Simulation summary

Compound; Case; Functional; Displacement of N from the lattice site [Å]
tetragonal GeO2; point defect N_O, charge state -1; r2SCAN; 0.00